{"formula": "amorphous In-Ga-Zn-O (In:Ga:Zn = 10:1:1)", "case": "In atom (bonded to 5 O; 2.59 Å from the defect) at an O vacancy (charge +2; the missing O was bonded to 4 In; nearest metals In at 2.1 Å, In at 2.4 Å, In at 2.6 Å, In at 2.6 Å and Zn at 3.4 Å)", "xc": "DFT (r2SCAN)", "remark": "not checked against measurements; a learned potential made the glass; without the cell's charged background, about 0.2 eV higher per unit of positive charge; with the core hole its sign may differ", "ΔE_B(In 1s, initial state) with respect to the pristine-film In average [eV]": 0.12, "In 1s binding energy shift in the initial-state approximation, relative to the same atom without the defect [eV]": 0.09}
{"formula": "WC", "sg": "P-6m2", "case": "WC-type structure, in tension along [2-1-10], other stresses relaxed", "xc": "DFT (PBEsol)", "true tensile stress at 30% strain [GPa]": 60.3}
{"formula": "vacant Ge site near the interface between a SiO2 layer and the underlying Si0.75Ge0.25(001) held at the in-plane lattice constant of Si", "case": "2.1 angstroms inside the Si0.75Ge0.25 from interface 1, at a site with 1 Ge and 3 Si bonds", "xc": "HISS", "remark": "one site in one model; the defect moves or rebonds away from this site; includes a wider rearrangement of the stack; a lower state of another sort isn't counted; the same calculation in HSE06 missed its lab check", "U_eff (q = 0) [eV]": 1.14, "U_eff (q = -1) [eV]": 0.00}
{"formula": "Pt(111) with adsorbed CHCCHCHCHC", "xc": "optB88-vdW//rev-vdW-DF2", "remark": "the same calculation in rev-vdW-DF2 missed its lab check", "ΔE_form (ref. CH4(g) and H2(g)) [eV]": 6.10}
{"formula": "gas-phase reaction Ir(MeCp)(C4H6) → Ir(MeCp) + butadiene", "case": "C4H6: butadiene", "xc": "PBE0-D3(BJ)", "closest Ir···C distance to the leaving ligand in the undissociated reactant [Å]": 2.108, "longest Ir–C distance to the leaving group in the reactant [Å]": 2.120, "Σ(Wiberg-Mayer bond orders) to the leaving ligand": 2.00, "Bader fragment charge of the leaving ligand before dissociation [e]": -0.34, "D_e to unrelaxed fragments [kJ/mol]": 707}
{"formula": "adsorbate-free Ru(0001)", "case": "Ru atom (in C8H10ORu; bonded to 7 C, and to 3 Ru of the surface) of reacted RuCpEt(CO)2 (split into C8H10ORu (on Ru) and CO (on Ru)), coverage = 0.99/nm2", "xc": "r2SCAN ΔSCF on r2SCAN+rVV10 geometries", "remark": "not checked against measurements; other products may be lower; less sure for a transition metal in a compound", "core-level Ru 3d5/2 binding-energy shift (relative to Ru bonded to 8 C in gaseous RuCpEt(CO)2, after adding the adsorbate-free surface's work function) [eV]": -1.89, "initial-state part of the Ru 3d5/2 shift (relative to Ru bonded to 8 C in gaseous RuCpEt(CO)2, after adding the adsorbate-free surface's work function) [eV]": 1.02, "final-state (screening) part of the Ru 3d5/2 shift (relative to Ru bonded to 8 C in gaseous RuCpEt(CO)2, after adding the adsorbate-free surface's work function) [eV]": -2.91}
{"formula": "perovskite SrTiO3 with 1 Ti replaced by Hf in a supercell of 4 formula units", "case": "(110) film biaxially strained by +2%, space group P1, axes a_pc ≤ b_pc, single-domain state at 0 K, mechanically clamped", "xc": "DFT (PBEsol)", "remark": "the same calculation in r2SCAN+rVV10 missed its lab check; a very soft mode makes the permittivity uncertain normal to the film; for one orientation of the dopants; the cell is polar, so this may be a frozen ferroelectric's response; omits the quantum motion that keeps real SrTiO3 non-polar", "average total (electronic + ionic) dielectric constant": 71.0, "static k value in the film thickness direction": 78.9, "static relative permittivity along the a axis": 94.0, "zero-frequency dielectric constant for E ∥ b": 70.2, "static relative permittivity along the c axis": 48.8}
{"formula": "F2 adsorbate on θ-TaN(0001) with 100% NH occupancy of the next N layer sites", "case": "coverage 1.12 per nm², reacted: split into 2 × F (on Ta), 1 F-F bond opened", "xc": "vdW-DF2", "remark": "an idealized termination", "minimum F-Ta distance between adsorbate F and surface Ta [Å]": 1.96}
{"formula": "cubic diamond (C)", "case": "substitutional F, defect charge +1, concentration 1e20 cm⁻³, carrier-phonon scattering not included", "xc": "r2SCAN + T-matrix and Boltzmann transport", "remark": "this method missed its lab check on dopants that give free carriers", "⟨τ_ph-def⁻¹⟩ at 4 THz (IFC perturbation only) [ns⁻¹]": 0.60, "⟨τ_ph-def⁻¹⟩ at 6 THz (IFC perturbation only) [ns⁻¹]": 4.1, "⟨τ_ph-def⁻¹⟩ at 8 THz (IFC perturbation only) [ns⁻¹]": 24, "⟨τ_ph-def⁻¹⟩ at 12 THz (IFC perturbation only) [ns⁻¹]": 260, "⟨τ_ph-def⁻¹⟩ at 16 THz (IFC perturbation only) [ns⁻¹]": 110, "⟨τ_ph-def⁻¹⟩ at 24 THz (IFC perturbation only) [ns⁻¹]": 110}
{"formula": "gas-to-solid reaction forming one WSi2(s) from WCl6(g) and 10 SiH3Cl(g), with 8 SiCl2(g) and 15 H2(g) as by-products", "xc": "rev-vdW-DF2", "remark": "this method missed its lab check, putting depositions too far uphill", "electronic reaction energy ΔE_r [eV]": 5.89, "Gibbs free energy of reaction at 200 °C and 1 bar partial pressure of each gas [eV]": -2.23, "Gibbs free energy of reaction at 300 °C and 1 bar partial pressure of each gas [eV]": -3.73, "Gibbs free energy of reaction at 400 °C and 1 bar partial pressure of each gas [eV]": -5.25}
{"formula": "adsorbate-free Co(0001)", "case": "C atom (bonded to 2 H, C and S) of intact adsorbed EtSH, coverage = 1.19/nm2", "xc": "PBEsol ΔSCF on r2SCAN+rVV10 geometries", "remark": "not checked against measurements; at best metastable, as a reacted form is lower", "core-level C 1s binding-energy shift (relative to C bonded to 2 H, C and S in gaseous EtSH, after adding the adsorbate-free surface's work function) [eV]": -1.39}
{"formula": "N occupying the oxygen site in amorphous 2:2:1 In-Ga-Zn oxide", "case": "O site with bonds to Ga (1.83, 1.99 Å) and In (2.14 Å) before defect formation, ε_F at the CBM, μ = ½E(N2) and ½E(O2)", "xc": "hybrid DFT (HSE06)", "remark": "a learned potential made the glass; not checked against measurements, and a related check on crystals missed; a single hole may be bound too weakly; one site in one model", "formation energy in charge state 0 [eV]": 4.52}